Computed values

perfect face-centred cubic Cu, pulled normal to (321) at 0 K with the lateral lattice held and no shear, in its smallest cell, which allows no slip, tension positive | GGA-PBEsol | normal stress (at 18% strain) 21.9 GPa | normal stress (at 21% strain) 22.6 GPa | normal stress (at 24% strain) 23.1 GPa | normal stress (at 27% strain) 23.4 GPa | normal stress (at 28.5% strain) 23.4 GPa | normal stress (at 29.25% strain) 23.4 GPa